DFT results

r2SCAN with half a core hole predicts that an O atom (neighbours Ga at 1.89 Å (which has 4 O), Ga at 1.91 Å (4 O), Ga at 1.91 Å (4 O)) in amorphous gallium-zinc oxide (5:1 Ga:Zn) (quenched sample no. 4, free of defects, convolved with a 1 eV broadening function, energies calibrated on the observed peak of ZnO) (remark: not checked against measurements; a learned potential made the glass) has an absolute height of the 1st of 3 peaks in the oxygen K-edge absorption spectrum of 1.28 Mb, an O K-edge absorption cross section at the 2nd of 3 peaks of 1.38 Mb and an oxygen K-edge X-ray absorption cross section at peak 3 of 3 of 0.43 Mb.
LAK with a full core hole on r2SCAN geometries predicts that an O atom (neighbours Ga at 1.90 Å (which has 4 O), In at 2.11 Å (5 O), In at 2.22 Å (6 O), Ga at 2.34 Å (6 O)) in amorphous In-Ga oxide (In:Ga = 1:1) (defect-free, quenched sample 6, 1 eV broadening, energy scale calibrated to ZnO's measured peak) (remark: not checked against measurements; a learned potential made the glass) has an absolute height of the 1st of 4 peaks in the oxygen K-edge absorption spectrum of 1.04 Mb, an O K-edge absorption cross section at the 2nd of 4 peaks of 0.74 Mb, an oxygen K-edge X-ray absorption cross section at peak 3 of 4 of 0.68 Mb and a photoabsorption cross-section σ at O K-edge peak 4 of 4 of 0.39 Mb.
r2SCAN with half a core hole gives an O atom (neighbours Ga at 1.85 Å (which has 4 O), Zn at 1.99 Å (4 O), In at 2.10 Å (5 O); 2.66 Å from the defect) at an O vacancy (charge 0; the missing O was bonded to 1 In, 1 Ga and 2 Zn; nearest metals Ga at 1.5 Å, Zn at 1.5 Å, Zn at 2.3 Å, In at 2.7 Å and Ga at 3.4 Å) in amorphous In-Ga-Zn oxide (In:Ga:Zn = 1:3:2) (1 eV broadening, energy scale calibrated to ZnO's measured peak) (remark: not checked against measurements; a learned potential made the glass) an absolute height of the 1st of 3 peaks in the oxygen K-edge absorption spectrum of 1.08 Mb, an O K-edge absorption cross section at the 2nd of 3 peaks of 1.03 Mb and an oxygen K-edge X-ray absorption cross section at peak 3 of 3 of 0.97 Mb.
LAK with a full core hole on r2SCAN geometries predicts that an O atom (neighbours Ga at 2.04 Å (which has 5 O), In at 2.15 Å (6 O), In at 2.18 Å (6 O), In at 2.22 Å (6 O)) in amorphous indium-gallium oxide (3:1 In:Ga) (quenched sample no. 5, free of defects, convolved with a 1 eV broadening function, energies calibrated on the observed peak of ZnO) (remark: not checked against measurements; a learned potential made the glass) has an absolute height of the 1st of 3 peaks in the oxygen K-edge absorption spectrum of 1.13 Mb, an O K-edge absorption cross section at the 2nd of 3 peaks of 0.56 Mb and an oxygen K-edge X-ray absorption cross section at peak 3 of 3 of 0.79 Mb.
r2SCAN with a full core hole predicts that an O atom (neighbours In at 2.08 Å (which has 5 O), In at 2.15 Å (5 O), In at 2.15 Å (5 O), In at 2.42 Å (6 O)) in amorphous In-Ga oxide (In:Ga = 2:1) (defect-free, quenched sample 1, 1 eV broadening, energy scale calibrated to ZnO's measured peak) (remark: not checked against measurements; a learned potential made the glass) has an absolute height of the 1st of 3 peaks in the oxygen K-edge absorption spectrum of 1.27 Mb, an O K-edge absorption cross section at the 2nd of 3 peaks of 0.72 Mb and an oxygen K-edge X-ray absorption cross section at peak 3 of 3 of 0.39 Mb.
r2SCAN with half a core hole gives an O atom (neighbours Zn at 1.97 Å (which has 4 O), In at 2.09 Å (5 O), In at 2.17 Å (6 O), In at 2.28 Å (5 O)) in amorphous indium-zinc oxide (1:2 In:Zn) (quenched sample no. 6, free of defects, convolved with a 1 eV broadening function, energies calibrated on the observed peak of ZnO) (remark: not checked against measurements; a learned potential made the glass) an absolute height of the 1st of 2 peaks in the oxygen K-edge absorption spectrum of 0.69 Mb and an O K-edge absorption cross section at the 2nd of 2 peaks of 1.26 Mb.
r2SCAN with half a core hole gives an O atom (neighbours Zn at 1.97 Å (which has 4 O), Zn at 2.01 Å (4 O), Zn at 2.01 Å (4 O), Zn at 2.10 Å (4 O); 2.02 Å from the defect) at an O vacancy (charge +2; the missing O was bonded to 4 Zn; nearest metals Zn at 1.9 Å, Zn at 2.0 Å, Zn at 2.1 Å, Zn at 2.9 Å and Zn at 3.3 Å) in amorphous indium-zinc oxide (1:5 In:Zn) (1 eV broadening, energies calibrated against the measured ZnO peak) (remark: not checked against measurements; a learned potential made the glass) an absolute height of the 1st of 3 peaks in the oxygen K-edge absorption spectrum of 1.38 Mb, an O K-edge absorption cross section at the 2nd of 3 peaks of 0.51 Mb and an oxygen K-edge X-ray absorption cross section at peak 3 of 3 of 0.51 Mb.
LAK with a full core hole on r2SCAN geometries predicts that an O atom (of a hydroxyl; neighbours In at 2.06 Å (which has 5 O), In at 2.10 Å (6 O); H at 0.988 Å; 0.99 Å from the defect) at interstitial H (charge +1; as a hydroxyl; nearest metals In at 2.6 Å, In at 2.6 Å, Ga at 2.8 Å, Zn at 3.1 Å and In at 3.1 Å) in amorphous InGaZnO4 of low density (5.53 g/cm³) (1 eV broadening, energy scale calibrated to ZnO's measured peak) (remark: not checked against measurements; a learned potential made the glass; includes a lasting rearrangement of the glass) has an absolute height of the 1st of 5 peaks in the oxygen K-edge absorption spectrum of 0.79 Mb, an O K-edge absorption cross section at the 2nd of 5 peaks of 1.10 Mb, an oxygen K-edge X-ray absorption cross section at peak 3 of 5 of 1.06 Mb, a photoabsorption cross-section σ at O K-edge peak 4 of 5 of 0.45 Mb and a photoabsorption cross-section σ at O K-edge peak 5 of 5 of 0.39 Mb.
LAK with a full core hole on r2SCAN geometries predicts that an O atom (neighbours Ga at 1.85 Å (which has 5 O), In at 2.11 Å (6 O), In at 2.20 Å (6 O)) in amorphous In-Ga-Zn-O (In:Ga:Zn = 3:2:1) (quenched sample no. 7, free of defects, convolved with a 1 eV broadening function, energies calibrated on the observed peak of ZnO) (remark: not checked against measurements; a learned potential made the glass) has an absolute height of the 1st of 3 peaks in the oxygen K-edge absorption spectrum of 0.80 Mb, an O K-edge absorption cross section at the 2nd of 3 peaks of 0.69 Mb and an oxygen K-edge X-ray absorption cross section at peak 3 of 3 of 0.74 Mb.
r2SCAN with a full core hole predicts that an O atom (neighbours Zn at 1.98 Å (which has 4 O), In at 2.13 Å (4 O), In at 2.14 Å (6 O), In at 2.23 Å (6 O)) in amorphous indium-zinc oxide (5:1 In:Zn) (quenched sample no. 4, free of defects, convolved with a 1 eV broadening function, energies calibrated on the observed peak of ZnO) (remark: not checked against measurements; a learned potential made the glass) has an O K-edge XANES peak cross-section (only peak) of 1.12 Mb.
r2SCAN with half a core hole gives an O atom (of a hydroxyl; neighbours In at 2.21 Å (which has 6 O), In at 2.30 Å (5 O), In at 2.37 Å (6 O); H at 0.970 Å; 0.97 Å from the defect) at interstitial H (charge +1; as a hydroxyl; nearest metals In at 2.6 Å, In at 2.6 Å, In at 2.9 Å, In at 3.4 Å and In at 3.5 Å) in amorphous indium-zinc oxide (2:1 In:Zn) (1 eV broadening, energies calibrated against the measured ZnO peak) (remark: not checked against measurements; a learned potential made the glass) an absolute height of the 1st of 4 peaks in the oxygen K-edge absorption spectrum of 1.12 Mb, an O K-edge absorption cross section at the 2nd of 4 peaks of 1.04 Mb, an oxygen K-edge X-ray absorption cross section at peak 3 of 4 of 0.65 Mb and a photoabsorption cross-section σ at O K-edge peak 4 of 4 of 0.45 Mb.
r2SCAN with a full core hole predicts that an O atom (neighbours Zn at 1.90 Å (which has 4 O), In at 2.04 Å (6 O), In at 2.08 Å (5 O)) in amorphous In-Ga-Zn oxide (In:Ga:Zn = 2:1:2) (defect-free, quenched sample 5, 1 eV broadening, energy scale calibrated to ZnO's measured peak) (remark: not checked against measurements; a learned potential made the glass) has an absolute height of the 1st of 3 peaks in the oxygen K-edge absorption spectrum of 0.95 Mb, an O K-edge absorption cross section at the 2nd of 3 peaks of 0.84 Mb and an oxygen K-edge X-ray absorption cross section at peak 3 of 3 of 0.63 Mb.
r2SCAN with a full core hole predicts that an O atom (neighbours In at 2.05 Å (which has 5 O), In at 2.07 Å (6 O), In at 2.12 Å (5 O)) in amorphous In-Ga-Zn oxide (In:Ga:Zn = 10:1:1) (defect-free, quenched sample 5, 1 eV broadening, energy scale calibrated to ZnO's measured peak) (remark: not checked against measurements; a learned potential made the glass) has an absolute height of the 1st of 2 peaks in the oxygen K-edge absorption spectrum of 1.09 Mb and an O K-edge absorption cross section at the 2nd of 2 peaks of 0.61 Mb.
r2SCAN with a full core hole predicts that an O atom (neighbours Ga at 1.85 Å (which has 4 O), Ga at 1.94 Å (5 O), Ga at 2.05 Å (5 O); 2.5 Å from the defect) at an O vacancy (charge +2; the missing O was bonded to 3 Ga; nearest metals Ga at 2.2 Å, Ga at 2.5 Å, Ga at 2.5 Å, Ga at 3.0 Å and Ga at 3.6 Å) in Ga2O3 in the amorphous phase (1 eV broadening, energies calibrated against the measured ZnO peak) (remark: not checked against measurements; a learned potential made the glass) has an absolute height of the 1st of 5 peaks in the oxygen K-edge absorption spectrum of 1.03 Mb, an O K-edge absorption cross section at the 2nd of 5 peaks of 0.90 Mb, an oxygen K-edge X-ray absorption cross section at peak 3 of 5 of 0.76 Mb, a photoabsorption cross-section σ at O K-edge peak 4 of 5 of 0.70 Mb and a photoabsorption cross-section σ at O K-edge peak 5 of 5 of 0.36 Mb.
LAK with a full core hole on r2SCAN geometries predicts that an O atom (neighbours Zn at 1.99 Å (which has 4 O), In at 2.11 Å (6 O), Zn at 2.16 Å (5 O), In at 2.20 Å (6 O)) in amorphous indium-zinc oxide (1:3 In:Zn) (defect-free cell from quench 5, reconstructed into a lower-energy geometry, 1 eV spectral smearing, energy scale anchored to the experimental peak of ZnO) (remark: not checked against measurements; a learned potential made the glass) has an absolute height of the 1st of 4 peaks in the oxygen K-edge absorption spectrum of 1.03 Mb, an O K-edge absorption cross section at the 2nd of 4 peaks of 0.76 Mb, an oxygen K-edge X-ray absorption cross section at peak 3 of 4 of 0.89 Mb and a photoabsorption cross-section σ at O K-edge peak 4 of 4 of 0.38 Mb.
r2SCAN with half a core hole predicts that an O atom (neighbours Ga at 1.87 Å (which has 4 O), Ga at 1.92 Å (5 O), Ga at 1.94 Å (4 O), In at 2.62 Å (6 O)) in amorphous In-Ga-Zn-O (In:Ga:Zn = 1:4:1) (quenched sample no. 2, free of defects, convolved with a 1 eV broadening function, energies calibrated on the observed peak of ZnO) (remark: not checked against measurements; a learned potential made the glass) has an O K-edge XANES peak cross-section (only peak) of 1.44 Mb.